At the DFT-r2SCAN level, ZrSi2O6 (space group C2/c) shows a formation enthalpy of -3.23 eV atom⁻¹. According to DFT-r2SCAN, monoclinic SrCaYInTe4 (space group P2/m) has a formation enthalpy of -1.56 eV atom⁻¹. According to vdW-DF3-opt2, La2AsI2 (space group R-3m) has a formation enthalpy of -1.59 eV atom⁻¹. According to r²SCAN+rVV10, Bi2Te (space group P-3m1) has a formation enthalpy of -0.15 eV atom⁻¹. According to r²SCAN+rVV10, orthorhombic Rb2PtAs2 (space group Cmcm) has a formation enthalpy of -0.60 eV atom⁻¹. At the r²SCAN+rVV10 level, orthorhombic CdGaAsS (space group Pmn2_1) shows a formation enthalpy of -0.60 eV atom⁻¹. At the DFT-r2SCAN level, PbSc3Te6 (space group R-3) shows a formation enthalpy of -1.13 eV atom⁻¹. According to r²SCAN+rVV10, AuGa (space group Pnma) has a formation enthalpy of -0.21 eV atom⁻¹. According to DFT-r2SCAN, β-USi2 has a formation enthalpy of -0.42 eV atom⁻¹. Experiment gives USi2 (phase not stated) a formation enthalpy of -31.1 kcal/mol (298 K). At the DFT-r2SCAN level, tetragonal TaMo2N (space group P4/nmm) shows a formation enthalpy of -0.65 eV atom⁻¹. At the HSE06+D3 level, rhombohedral Ge2TeI2 (space group R-3m) shows a formation enthalpy of -0.20 eV atom⁻¹. According to DFT-r2SCAN, monoclinic MgCd2V2O8 (space group P2_1/c) has a formation enthalpy of -2.26 eV atom⁻¹. According to DFT-r2SCAN, tetragonal ZnIn2SnP4 (space group I-42m) has a formation enthalpy of -0.32 eV atom⁻¹. According to DFT-r2SCAN, hexagonal Zr2ZnO (space group P6_3/mmc) has a formation enthalpy of -1.38 eV atom⁻¹. According to r²SCAN+rVV10, monoclinic TiSeI (space group P2_1/c) (spin-restricted) has a formation enthalpy of -1.06 eV atom⁻¹. At the DFT-PBEsol level, tetragonal Co2Be2Si (space group I4/mmm) shows a formation enthalpy of -0.49 eV atom⁻¹. At the rev-vdW-DF2 level, rhombohedral TlPb2As2 (space group R-3m) shows a formation enthalpy of 0.06 eV atom⁻¹. According to r²SCANh, In3Sn3RuSi2AsO8 (space group R3) has a formation enthalpy of -1.61 eV atom⁻¹. At the r²SCAN+rVV10 level, rhombohedral Au6Sn7Si3P12 (space group R3) shows a formation enthalpy of -0.10 eV atom⁻¹. According to DFT-r2SCAN, rhombohedral Hf2V3Si (space group R-3m) has a formation enthalpy of -0.32 eV atom⁻¹. According to r²SCANh, KLiSn2Te3 (space group P63/mmc) has a formation enthalpy of -0.67 eV atom⁻¹. According to DFT-r2SCAN, cubic NiCu3Be4 (space group Im-3m) has a formation enthalpy of -0.18 eV atom⁻¹. At the DFT-r2SCAN level, tetragonal Y2Mg2Ru (space group I4/mmm) shows a formation enthalpy of -0.25 eV atom⁻¹. According to DFT-r2SCAN, zinc-blende ScN (space group F-43m) has a formation enthalpy of -1.83 eV atom⁻¹. In experiments on ScN (Fm-3m), the formation enthalpy is -285 kJ/mol (298 K).